First-principles data

Formula; Space group; Case; Theory; Remark; Result
Si7C; Pmm2, No. 25; -2.4% uniaxial strain along [010]; DFT (PBEsol); -; V/N 17 A^3/atom
RhIn2; Cmc21; -; DFT (r2SCAN); without LO-TO splitting; ω_max(Γ) 222 cm-1
Na2AcScSe4; P2/m, No. 10; -; DFT (PBEsol); -; "harmonic average of the effective mass of holes over crystal directions 0.444 m_0; isotropic shear modulus μ (Hill approximation) 22.96 GPa; Young's modulus (Voigt–Reuss–Hill average) 57.49 GPa; ν_H 0.252; polycrystalline longitudinal sound velocity 3.714 km s⁻¹"
Sr3Al2As3P; C2, No. 5; +2.4% uniaxial strain along [100]; DFT (PBEsol); without LO-TO splitting; ω_max(Γ) 388 cm-1
Mg4CdO5; I4/m, No. 87; -; DFT (r2SCAN); -; electron effective mass 0.33 m_0
Ba3SrTa2O9; P-3m1; -; DFT (PBEsol); -; calculated band gap E_g 3.5 eV
B4PAs2Sb; R3m, No. 160; -0.5% biaxial strain in the (11-20) plane; DFT (PBEsol); -; calculated band gap E_g 0.4 eV
RaPbSeO6; P312, No. 149; -; DFT (LDA); doubtful; harmonic average of the effective mass of holes over crystal directions 5.766 m_0
SrCaY4Ag4Au2; Imm2; -; MS-B86bl; -; formation energy from the elements -0.5 eV/atom
Nb4Se3S5; Cm, No. 8; -; BEEF-vdW; -; "electronic DOS in a window of about ±0.4 eV centered on the Fermi energy 0.548 states/eV per atom; E_mix (ref. NbSe2 and NbS2, both P-3m1) -0.537 meV atom⁻¹"
RbMgAuSe2; Cmme, No. 67; on the lattice of RbMgAuTe2; DFT (r2SCAN); without LO-TO splitting; ω_max(Γ) 307 cm-1
TiPdPb; F-43m; -; DFT (r2SCAN); -; "density 9.717 g cm⁻³; mean nearest-neighbor separation 2.717 Å; cell parameter a 6.275 Å; average distance from the Pb site to its 4 nearest neighbors 2.717 Å"
Cr3S2; I4/mmm, No. 139; -; HSE12s; -; electronic DOS in a window of about ±0.2 eV centered on the Fermi energy 0.626 states/eV per atom
NbCu3; P4/nmm; -; DFT (r2SCAN); -; wavenumber of the lowest-lying optical phonon at the Brillouin zone centre (negative if imaginary) 69.77 cm-1
Y2AlInO6; P2_1/c, No. 14; on the lattice of Sc2AlInO6; DFT (PBEsol); -; "wavenumber of the lowest-lying optical phonon at the Brillouin zone centre (negative if imaginary) 103.0 cm-1; average electronic part of the relative permittivity 4.328; zero-frequency electronic refractive index (directional average) 2.080"
Ga8PAs5Sb2; R3m, No. 160; -; DFT (PBEsol); -; V/N 24 A^3/atom